Computed values

Q: What does r2SCAN give for ZnSnN2 in P3m1?
A: The electronic permittivity is 7.56, the lowest optical vibration at Γ is 108 cm⁻¹, the highest vibration at Γ, with the longitudinal shift is 737 cm⁻¹ and the mean frequency of the polar vibrations is 229 cm⁻¹.